DFT results

* ordered Sn0.25Si0.5Ge0.25 (P3m1, #156): PET-OMat-S (machine-learned potential) highest phonon frequency at q = 0 for the cell used in the calculation 368.2 cm⁻¹, energy of mixing ΔE_mix (reference states: SnSi3 and SnGe3, both in space group P3m1) 17.07 meV/atom
* W3SiC4 (P-43m, #215): PET-OMat-S (machine-learned potential) atomic volume 12 A^3/atom
* ordered SnS0.5Se0.5 (Amm2, #38), isolated sheet, 1 ML: rev-vdW-DF2 CBM effective mass 0.13 m_0
* ordered GaSe0.75S0.25 (P3m1, #156), Fe_Ga center (site 3 of 4), doped at 1 in 16, biaxially strained by -2.4% in the (0001) plane: PBE+D3(BJ) (remark: doubtful: the moment doesn't fit the electron count, so bands are partly filled on this k-mesh) net spin magnetic moment per cell 4.773 μB, maximum site-projected spin moment 3.247 μB